| formula | space group | system | functional | remark | result |
|---|---|---|---|---|---|
| a-InGaZnO (In:Ga:Zn = 4:2:3) | - | O atom (bonded to 3 In; 1.78 Å from the defect) at interstitial H (charge +1; as a hydroxyl; nearest metals Zn at 2.3 Å, Zn at 2.4 Å, Zn at 2.8 Å, In at 2.9 Å and Zn at 2.9 Å) | LAK on r2SCAN geometries | such values missed their lab check; a learned potential made the glass | quadrupole coupling C_Q of ¹⁷O 2.65 MHz |
| a-InGaZnO (In:Ga:Zn = 2:2:1) | - | O atom (bonded to 1 In, 1 Ga and 1 Zn; 3.70 Å from the defect) at interstitial H (charge -1; as H on metal; nearest metals Ga at 1.5 Å, Ga at 2.5 Å, In at 2.6 Å, In at 3.0 Å and In at 3.1 Å) | r2SCAN | not checked against measurements; a learned potential made the glass; usually not the lowest form at this charge; includes a lasting rearrangement of the glass; without the cell's charged background, about 0.2 eV higher per unit of positive charge; with the core hole its sign may differ | initial-state O 1s binding-energy shift (relative to its element's mean in the defect-free film) 0.19 eV; initial-state O 1s binding-energy shift (relative to the same atom without the defect) -0.13 eV |
| gas-phase dissociation YCl3(OMe2) → YCl2(OMe2) + Cl | - | - | r2SCAN-D4//ωB97X-D3(BJ) | not checked against measurements | bond dissociation energy at 0 K 5.59 eV |
| solid Ga2(tmeda)(Me)6 | - | molecular crystal, space group P21/c, Z = 2 in the primitive cell | r2SCAN-D4//rev-vdW-DF2 | the same calculation in rev-vdW-DF2 missed its lab check on differences between like compounds; melting and decomposition are ignored; this method overstates metal-organics' vapor pressures, on average over tenfold; a very soft mode may overstate the entropy and pressure | log10 of the vapor pressure in Pa (25 °C) -0.9; log10 of the vapor pressure in Pa (50 °C) 0.6; log10 of the vapor pressure in Pa (100 °C) 2.9; log10 of the vapor pressure in Pa (150 °C) 4.7; sublimation temperature at a vapor pressure of 1 Torr 354 K |
| alpha-Al2O3 | R-3c | Ge on Al's site next to interstitial H, charge 0, atom: O with 3 Al at 1.83 to 1.95 Å and 1 Ge at 2.02 Å, 2.0 Å from the defect | r2SCAN | - | Bader charge of O (ground state) -1.59 e; change in the Bader charge of O (from the perfect crystal) 0.09 e |
| clean Ru(0001) surface after uptake of 15.9 N atoms/nm² | - | reaction NH3(g) → N(surface) + 3/2 H2(g), 0.76 nm² slab cell | rev-vdW-DF2//r2SCAN+rVV10 | r2SCAN+rVV10 missed its lab check; a rebuilt layer, which a real surface needn't reach | mean reaction energy (from zero up to this coverage) 0.75 eV |
| MoOCl4 on the (110) surface of molybdenum precovered with 23.2 boron atoms per nm² | - | slab cell with a surface area of 1.12 nm² | optB88-vdW//rev-vdW-DF2 | the same calculation in rev-vdW-DF2 missed its lab check on clean surfaces; an adsorbed state may be short-lived; it may split as it lands; it binds differently on the clean surface | change in adsorption energy from the clean surface (positive if weaker) 3.86 eV |
| germanium-doped β-Ga2O3 (C2/m) at a doping level of 6.3×10²⁰ cm⁻³ (1.67% of the gallium sites) | - | r2SCAN cell dimensions of the dopant-free crystal, periodic neutral dopants on 4-coordinate sites with O ligands, local point group m, spin-orbit effects excluded | r2SCAN | the same calculation in HSE06 missed its lab check; another form is close in energy, and other methods may prefer it | Fermi level above the valence band edge 3.747 eV; rise of the absorption edge 0.790 eV; optical effective mass of the electrons 0.391 m_e; unscreened plasma energy 1.50 eV |
| a-InGaZnO (In:Ga:Zn = 1:1:2) | - | O atom (neighbours Ga at 1.95 Å (which has 4 O), In at 2.08 Å (6 O), In at 2.12 Å (5 O), Zn at 2.43 Å (4 O); 2.47 Å from the defect) at interstitial H (charge -1; as H on metal; nearest metals Zn at 1.7 Å, Ga at 1.7 Å, Zn at 2.9 Å, Zn at 3.0 Å and In at 3.3 Å) | LAK on r2SCAN geometries | such values missed their lab check; a learned potential made the glass; usually not the lowest form at this charge; includes a lasting rearrangement of the glass | quadrupole coupling C_Q of ¹⁷O 3.02 MHz; field-gradient asymmetry η 0.52 |
| GaN | - | platinum dopant on a gallium site, atoms exchanged with reservoirs of the pure elements | HSE06 | a hybrid suits this metal reservoir poorly; not checked against measurements | formation energy with Fermi level at valence band top (charge -2) 11.07 eV |
| reaction Ni(iPr-dad)2(g) + SiH4(g) → NiSi(s) + 10/3 CH3CHCH2(g) + 2 CH3CN(g) + 2 HCN(g) + 4 H2(g) | - | iPr-dad: 1,4-diisopropyl-1,4-diazabutadiene | ωB97M-V with measured sublimation enthalpies and rev-vdW-DF2's formation energy of the solid | this method missed its lab check | reaction enthalpy at 298 K 3.71 eV |
| step from cyclo[C(CHC)CHCHCHCH]* and O* (initial state) to cyclo[C(CHC)CCHCHCH]* and OH* (final state) on the Ir(111) facet | - | - | r2SCAN+rVV10//rev-vdW-DF2 | not checked against measurements | reaction energy (each species adsorbed separately) 0.78 eV |